Q: What does DFT (r2SCAN) give for ZnNaN in No. 131?
A: The volume is 14.9 Å³ per atom.

Task: estimate the DFT (r2SCAN) result for YCu2Sn2 in P4/nmm.
Answer: volume 20.3 Å³ per atom

Q: What does r²SCAN+rVV10 give for Pd2HfGa in Fm-3m?
A: The volume is 16.0 Å³ per atom.

Q: What does DFT (r2SCAN) give for Ti2Cu2SiP in P4mm?
A: The volume is 13.4 Å³ per atom.

Task: estimate the DFT (r2SCAN) result for AgPdTh₄ in No. 97.
Answer: volume 27.3 Å³ per atom

Q: What does r²SCAN+rVV10 give for Zn14As2S17 in Amm2?
A: The volume is 20.8 Å³ per atom.

Task: estimate the DFT (r2SCAN) result for K3Cu8Te10 in Immm.
Answer: volume 26.7 Å³ per atom

Task: estimate the r²SCAN+D4 result for LuCO₃(OH) in No. 12.
Answer: volume 13.6 Å³ per atom

Task: estimate the DFT (r2SCAN) result for Sc₂CBr in No. 194.
Answer: volume 17.0 Å³ per atom

Q: What does r²SCAN+rVV10 give for BaCl₂O₄ in No. 12?
A: The volume is 16.6 Å³ per atom.

Q: What does rev-vdW-DF2 give for Hg₃SiF₆ in No. 12?
A: The volume is 16.6 Å³ per atom.

Q: What does r²SCAN+rVV10 give for K₂GeTe₃ in No. 2?
A: The volume is 37.3 Å³ per atom.

Task: estimate the r²SCAN+rVV10 result for PdRb₃P in No. 63.
Answer: volume 36.2 Å³ per atom

Q: What does DFT (r2SCAN) give for Sc₂ZnSe₄ in No. 62?
A: The volume is 23.8 Å³ per atom.

Q: What does DFT (r2SCAN) give for NaSr2BiS4 in Cmmm?
A: The volume is 26.1 Å³ per atom.

Q: What does r²SCAN+rVV10 give for CuNa₂SbBr₆ in No. 146?
A: The volume is 29.1 Å³ per atom.